DFT results

HSE06@PBE predicts that a two-dimensional (2D) nanosheet of AgAsBiCl [R3m] (1L) (remark: doubtful) has a valence band maximum below the vacuum level of 4.40 eV. PBE+D3 predicts that the (110) surface of CsSrCl3 [Cmcm] (8.3 Å film) has a valence band maximum below the vacuum level of 6.64 eV. DFT (PBEsol) gives the (001) surface plane of zinc tin oxide ZnSn₂O₅ [Cmcm] (10.3 Å thick layer) a valence band maximum below the vacuum level of 6.63 eV. LAK predicts that a sheet of Bi2Br5Cl (remark: doubtful) has a valence band maximum below the vacuum level of 7.75 eV. HSE03 predicts that the (11-20) surface plane of scandium gallium aluminum nitride ScGaAlN₃ [P3m1] (4.8 Å thick layer) has a valence band maximum below the vacuum level of 4.96 eV. PBEsol+D3 predicts that a two-dimensional (2D) nanosheet of ordered SnS₀.₅Se₁.₅ [Cm] (3-layer) (remark: doubtful) has a valence band maximum below the vacuum level of 6.04 eV. HSE06@PBE predicts that a (11-20)-oriented wurtzite BN surface (7.6 Å thick layer) has a valence band maximum below the vacuum level of 7.53 eV. DFT (PBEsol) predicts that the (010) surface of orthorhombic MgGeN2 [Pna21] (13.3 Å film) has a valence band maximum below the vacuum level of 5.53 eV. DFT (PBE) predicts that a (10-10)-oriented C₂SiTi surface [P6₃mc] (8.3 Å thick layer) has a valence band maximum below the vacuum level of 3.26 eV. DFT (PBEsol) gives a (110)-oriented ordered InP₀.₅As₀.₅ surface [I-42d] (4.2 Å thick layer) a valence band maximum below the vacuum level of 5.24 eV. DFT (PBE) gives the (0001) surface of Li2AgP [P63/mmc] (3.8 Å film) a valence band maximum below the vacuum level of 1.97 eV. r2SCAN meta-GGA predicts that the (010) surface of Si3GeSn2 [Imm2] (8.3 Å film, hydrogen-capped) has a valence band maximum below the vacuum level of 4.55 eV.